* α-cristobalite SiO2(101) with 4.9 single silanols per nm², N atom (in H5N2Si; bonded to 2 H and N; accepting an H bond from O, donating an H bond to O) of the adsorbed product of the step O-SiH3* + N2H4 → O-SiH2(NHNH2)* + H2 (earlier: SiH3(NiPr2) binds at O-H and loses NiPr2 as HNiPr2), coverage 0.61 per nm²: PBEsol ΔSCF on r2SCAN+rVV10 geometries (remark: not checked against measurements; the product may have lower forms) core-level N 1s binding-energy shift (relative to N bonded to 2 H and N in gaseous N2H4) 0.29 eV
* rutile TiO2 with 1 Y for Ti and 1 V for Ti in 16 formula units, lowest arrangement found, stress-free, space group P1, the ideal rutile cell's axes a ≤ b: r2SCAN+rVV10 (remark: not checked against measurements; the rutile cell can't hold a distortion that may lower it) lattice constant a 4.614 Å, lattice constant b 4.615 Å, lattice constant c 2.983 Å, volume per formula unit 31.76 Å³, largest deviation of a cell angle from 90° 0.8 degrees